First-principles data

- rutile titania, Au at the Ti position, spin moment 1 μB at q = 0, 0 μB at q = -1, metastable structure at q = 0 and -1: HISS + one-dimensional multiphonon theory with HSE06 coupling (remark: one charge is never the lowest (negative U); depends on the cell's size; a lower state was found; such values missed their lab check badly, and real capture can be far faster) direct multiphonon electron capture cross-section at 300 K, charge state 0 9.8e-19 cm²
- wurtzite aluminium nitride (space group P6₃mc), complex formed by B at the Al position and Ca at the Al position, charge -1, Cs symmetry, local vibrational mode: the highest of 3, mainly a stretch of N-B: DFT (r2SCAN) mode kinetic energy fraction on the defect B 0.60, fraction of the mode's kinetic energy on one N atom 1.45 Å from the defect B atom 0.34, tilt of the defect B atom's oscillation direction away from the c-axis 8 °
- hafnon (hafnium orthosilicate), complex formed by Y at the Hf position and a H interstitial defect, charge +1, spin 1/2, about C1 symmetry, nucleus: O with 1 Si at 1.60 Å and 2 Hf at 2.12 to 2.26 Å, 2.63 Å from the atom with the most spin: hybrid DFT (HSE06) ¹⁷O A-tensor eigenvalue of smallest magnitude 4.91 MHz, intermediate-magnitude principal value of the ¹⁷O hyperfine tensor 4.98 MHz, ¹⁷O principal hyperfine coupling constant (largest in magnitude) -14.4 MHz, core spin-polarisation contribution to A_iso(¹⁷O) 5.23 MHz
- alpha-gallium(III) nitride, complex formed by Mn at the Ga position and a F interstitial defect, charge +2, spin 1/2, about Cs symmetry, nucleus: F with 2 Ga at 1.91 Å and 1 N at 2.04 Å, part of the defect, 3.1 Å from the atom with the most spin: DD-PBE0 on HSE06 geometries (remark: may be spin-contaminated) isotropic ¹⁹F hyperfine coupling constant -226 MHz, ¹⁹F dipolar hyperfine coupling T (A∥ = A_iso + 2T) -87.2 MHz, ∫(ρ↑ − ρ↓) dV over the atom's Voronoi cell -0.046 electrons
- hydroxylated β-Ga2O3(010), with 5.8 terminal OH and 5.8 bridging OH per nm², C atom (in C2H6GaO; bonded to 2 H, C and Ga) of the adsorbed product of the step O-GaEt2* + H2O → O-GaEt(OH)* + C2H6 (earlier: GaEt3 binds at O-H and loses Et as C2H6), coverage 0.73 per nm²: r2SCAN ΔSCF on r2SCAN+rVV10 geometries (remark: its lab check passed, but had no case like this; the product may have lower forms) BE(C 1s) relative to E_vac of the surface prior to adsorption (single-line experimental calibration) 289.42 eV
- one Br atom on suspended monolayer hexagonal BN with a hexavacancy of one ring, atom at the site where it lands: rev-vdW-DF2 on r2SCAN+rVV10 geometries total magnetization 1 μB
- gaseous SnH3(NHtBu), name: (tert-butylamido)trihydridotin: CCSD(T)//ωB97X-D3(BJ) (remark: not checked against measurements; the ion is at best metastable) adiabatic electron affinity E_ea -0.30 eV, vertical detachment energy of the anion 1.06 eV
- COH* → CO* + H* on θ-CuAl₂(101) (Al/Cu-terminated): r2SCAN+rVV10//rev-vdW-DF2 (remark: not checked against measurements) reaction energy at infinite separation of the adsorbed species -0.86 eV
- amorphous SiO₂ bearing 4.1 fluorine atoms per square nanometer, surface Si atom (bonded to F and 3 O, and to N of the adsorbate; 1.4 Å below the adsorbate-free surface's top heavy atom) beside intact adsorbed 1,2,4-triazole, coverage 0.69 × 10¹⁴ cm⁻²: HSE06 ΔSCF on r2SCAN+rVV10 geometries (remark: its lab check passed, but had no case like this; one small patch, and a learned potential made the glass; the surface is metastable, as it has a lower form) BE(Si 2p3/2) relative to E_vac of the surface prior to adsorption (single-line experimental calibration) 109.61 eV, Si 2p3/2 CLS relative to the substrate component 0.04 eV
- baddeleyite (zirconium oxide), complex formed by La at the Zr position and a H interstitial defect, charge +1, spin 1/2, about C1 symmetry, nucleus: O with 2 Zr at 2.06 to 2.13 Å, 1 O at 2.10 Å and 1 La at 2.35 Å, with the most spin: r2SCAN on HSE06 geometries (remark: a lower, rearranged state exists) ¹⁷O quadrupole coupling constant -7.40 MHz, ∫(ρ↑ − ρ↓) dV over the atom's Voronoi cell 0.464 electrons
- InGaZnO4 (space group P2/m), N on O's site next to N on O's site, Ga and Zn ordered in rows, charge -1, spin 1/2, on the O site with 2 Ga and 2 Zn at a mean 2.03 Å and the O site with 2 Ga and 2 Zn at a mean 2.03 Å, about C1 symmetry, nucleus: Ga with 4 O at 1.87 to 2.19 Å and 1 N at 1.91 Å, 1.91 Å from the atom with the most spin: DD-PBE0 on HSE06 geometries nuclear quadrupole coupling constant (NQCC) of gallium-69 -21.9 MHz, ∫(ρ↑ − ρ↓) dV over the atom's Voronoi cell -0.006 electrons
- Cu₂Al₃ (space group P3̄m1), antisite mixing between the sublattices, degree of long-range order η = 0.00, 1 for perfect order, 0 for a random alloy, no lattice vibrations, isotropic average: r2SCAN + Kubo-Greenwood on PBEsol geometries (remark: not checked against measurements; the lattice partly rebuilt itself on relaxing; a cell changed shape, which a film might not allow; not fully relaxed) residual resistivity ρ_0 58.0 micro-ohm cm